Compound & System & Functional & Remark & Result \\
\hline
Cu (111), bare & bis(hexafluoroacetylacetonato)copper adsorbed on a full inhibitor layer of butanethiol (bound by BuSH → C4H9S* + ½ H2; 6.1 per nm²), in-plane cell area 1.48 nm² & transition-state theory on rev-vdW-DF2//r2SCAN+rVV10 & not checked against measurements; with estimated vibrations & Arrhenius E$_{des}$ for intact molecular desorption at 250 °C 0.96 eV; log10 of the molecular desorption rate constant in s⁻¹ at 150 °C 7.3; log10 of the molecular desorption rate constant in s⁻¹ at 250 °C 9.5; log10 of the molecular desorption rate constant in s⁻¹ at 350 °C 11.0 \\
Ru (10-10), bare & MoOCl4 adsorbed, in-plane cell area 0.92 nm² & transition-state theory on rev-vdW-DF2//r2SCAN+rVV10 & this method missed its lab check on desorption; a bond of the adsorbed molecule is much longer than in the gas; its electronic state is in doubt; r2SCAN+rVV10's magnetism here may be an artefact & Arrhenius E$_{des}$ for intact molecular desorption at 250 °C 5.76 eV; log10 of the molecular desorption rate constant in s⁻¹ at 150 °C -50.4; log10 of the molecular desorption rate constant in s⁻¹ at 250 °C -37.3; log10 of the molecular desorption rate constant in s⁻¹ at 350 °C -28.4; log10 of the molecular desorption rate constant in s⁻¹ at 450 °C -22.0 \\
pristine (100) surface of TiN & MoO2Cl2 adsorbed on a full inhibitor layer of 1,3-diisopropylimidazol-2-ylidene (bound by IiPr → C9H15N2* + ½ H2; 1.7 per nm²), less one molecule per cell,, in-plane cell area 1.78 nm² & transition-state theory on r2SCAN+rVV10 & not checked against measurements; its electronic state is in doubt; with estimated vibrations & Arrhenius E$_{des}$ for intact molecular desorption at 400 °C 5.07 eV; base-10 logarithm of the Arrhenius A factor for non-dissociative desorption in s⁻¹ at 400 °C 19.1; log10 of the molecular desorption rate constant in s⁻¹ at 250 °C -29.7; log10 of the molecular desorption rate constant in s⁻¹ at 400 °C -18.8; log10 of the molecular desorption rate constant in s⁻¹ at 550 °C -11.9 \\
a-HfO$_{2}$ with a surface OH coverage of 6.7 per nm² & Hf(NO3)4 adsorbed on a full inhibitor layer of bis(dimethylamino)dimethylsilane (bound by SiMe2(NMe2)2 + H* → SiC4H12N* + C2H7N; 1.7 per nm²), in-plane cell area 1.19 nm² & transition-state theory on HSE06-D3(BJ)//r2SCAN+rVV10 & not checked against measurements; one patch of a glass that a learned potential made; with estimated vibrations & Arrhenius E$_{des}$ for intact molecular desorption at 250 °C 0.54 eV; log10 of the molecular desorption rate constant in s⁻¹ at 150 °C 11.1; log10 of the molecular desorption rate constant in s⁻¹ at 250 °C 12.4 \\
W (110), bare & MoF6 adsorbed on a full inhibitor layer of ethanol (bound by EtOH → C2H5O* + ½ H2; 6.7 per nm²), in-plane cell area 1.48 nm² & transition-state theory on r2SCAN+rVV10 & not checked against measurements; it binds more strongly between the inhibitors; the adsorbed precursor is ionized, so this holds only at about one per cell; with estimated vibrations & Arrhenius E$_{des}$ for intact molecular desorption at 400 °C 1.76 eV; base-10 logarithm of the Arrhenius A factor for non-dissociative desorption in s⁻¹ at 400 °C 15.3; log10 of the molecular desorption rate constant in s⁻¹ at 250 °C -1.7; log10 of the molecular desorption rate constant in s⁻¹ at 400 °C 2.2; log10 of the molecular desorption rate constant in s⁻¹ at 550 °C 4.5 \\
pristine (110) surface of NiAl & bis(ethylcyclopentadienyl)ruthenium adsorbed on a full inhibitor layer of butanethiol (bound by BuSH → C4H9S* + ½ H2; 6.5 per nm²), less one molecule per cell,, in-plane cell area 0.92 nm² & transition-state theory on rev-vdW-DF2//r2SCAN+rVV10 & not checked against measurements; the reference layer relaxed to a lower form; with estimated vibrations & Arrhenius E$_{des}$ for intact molecular desorption at 250 °C 0.60 eV; log10 of the molecular desorption rate constant in s⁻¹ at 150 °C 11.1; log10 of the molecular desorption rate constant in s⁻¹ at 250 °C 12.5 \\
a-SiO$_{2}$ with a surface OH coverage of 4.1 per nm² & tricarbonyl(trimethylenemethane)ruthenium adsorbed on a full inhibitor layer of benzoic acid (bound by PhCOOH + OH* → C7H5O2* + H2O; 3.4 per nm²), in-plane cell area 1.45 nm² & transition-state theory on r2SCAN+rVV10 & not checked against measurements; one patch of a glass that a learned potential made; the slab has a lower form; with estimated vibrations & Arrhenius E$_{des}$ for intact molecular desorption at 250 °C 0.49 eV; base-10 logarithm of the Arrhenius A factor for non-dissociative desorption in s⁻¹ at 250 °C 17.6; log10 of the molecular desorption rate constant in s⁻¹ at 150 °C 11.7; log10 of the molecular desorption rate constant in s⁻¹ at 250 °C 12.8 \\
bare Mo(110) & (1,3-cyclohexadiene)(p-cymene)ruthenium adsorbed, 1.12 nm² cell & transition-state theory on r2SCAN+rVV10 & crowded by its periodic images; the adsorbed molecule has a nearly broken bond & Arrhenius E$_{des}$ for intact molecular desorption at 250 °C 5.55 eV; base-10 logarithm of the Arrhenius A factor for non-dissociative desorption in s⁻¹ at 250 °C 20.3; log10 of the molecular desorption rate constant in s⁻¹ at 150 °C -45.9; log10 of the molecular desorption rate constant in s⁻¹ at 250 °C -33.2; log10 of the molecular desorption rate constant in s⁻¹ at 350 °C -24.6; log10 of the molecular desorption rate constant in s⁻¹ at 450 °C -18.5 \\
Cu2O(100) with 5.6 bridging OH per nm² (a model of copper's native oxide) & bis(acetylacetonato)dioxomolybdenum adsorbed, 1.43 nm² cell & transition-state theory on r2SCAN+rVV10 & not checked against measurements; crowded by its periodic images & Arrhenius E$_{des}$ for intact molecular desorption at 250 °C 1.61 eV; base-10 logarithm of the Arrhenius A factor for non-dissociative desorption in s⁻¹ at 250 °C 20.7; log10 of the molecular desorption rate constant in s⁻¹ at 150 °C 1.5; log10 of the molecular desorption rate constant in s⁻¹ at 250 °C 5.2; log10 of the molecular desorption rate constant in s⁻¹ at 350 °C 7.7; log10 of the molecular desorption rate constant in s⁻¹ at 450 °C 9.4 \\
distorted bare cubic TaN(100) surface & HfCl4 adsorbed on a full inhibitor layer of acetic acid (bound by AcOH → C2H3O2* + ½ H2; 5.2 per nm²), less one molecule per cell,, in-plane cell area 1.54 nm² & transition-state theory on optB88-vdW//r2SCAN+rVV10 & not checked against measurements; its electronic state is in doubt; the ideal slab's distortion is peculiar to this cell; with estimated vibrations & Arrhenius E$_{des}$ for intact molecular desorption at 250 °C 2.77 eV; log10 of the molecular desorption rate constant in s⁻¹ at 150 °C -15.0; log10 of the molecular desorption rate constant in s⁻¹ at 250 °C -8.7; log10 of the molecular desorption rate constant in s⁻¹ at 350 °C -4.4 \\
amorphous MoO$_{3}$ with 4.1 OH/nm² (model of the native oxide on Mo) & tricarbonyl(trimethylenemethane)ruthenium adsorbed on a full inhibitor layer of butanethiol (bound by BuSH + OH* → C4H9S* + H2O; 4.1 per nm²), in-plane cell area 1.46 nm² & transition-state theory on HSE06-D3(BJ)//r2SCAN+rVV10 & not checked against measurements; one patch of a glass that a learned potential made; with estimated vibrations & Arrhenius E$_{des}$ for intact molecular desorption at 250 °C 0.64 eV; log10 of the molecular desorption rate constant in s⁻¹ at 150 °C 9.9; log10 of the molecular desorption rate constant in s⁻¹ at 250 °C 11.4; log10 of the molecular desorption rate constant in s⁻¹ at 350 °C 12.4 \\
amorphous WO3 with 4.1 OH per nm² (a model of tungsten's native oxide), carrying the product of Mo(PhEt)2 → Mo(PhEt)* + PhEt & H2 adsorbed, in-plane cell area 1.46 nm² & transition-state theory on r2SCAN+rVV10 & not checked against measurements; one patch of a glass that a learned potential made; the precursor's own reaction is doubtful & Arrhenius E$_{des}$ for intact molecular desorption at 250 °C 0.02 eV; base-10 logarithm of the Arrhenius A factor for non-dissociative desorption in s⁻¹ at 250 °C 13.2; log10 of the molecular desorption rate constant in s⁻¹ at 150 °C 12.9; log10 of the molecular desorption rate constant in s⁻¹ at 250 °C 13.0; log10 of the molecular desorption rate constant in s⁻¹ at 350 °C 13.0; log10 of the molecular desorption rate constant in s⁻¹ at 450 °C 13.0 \\
bare amorphous Al$_{2}$O$_{3}$ surface & tricarbonyl(2,3-dimethylbutadiene)ruthenium adsorbed, in-plane cell area 1.11 nm² & transition-state theory on optB88-vdW//r2SCAN+rVV10 & not checked against measurements; one patch of a glass that a learned potential made & Arrhenius E$_{des}$ for intact molecular desorption at 250 °C 1.21 eV; log10 of the molecular desorption rate constant in s⁻¹ at 150 °C 4.9; log10 of the molecular desorption rate constant in s⁻¹ at 250 °C 7.7; log10 of the molecular desorption rate constant in s⁻¹ at 350 °C 9.6; log10 of the molecular desorption rate constant in s⁻¹ at 450 °C 10.9 \\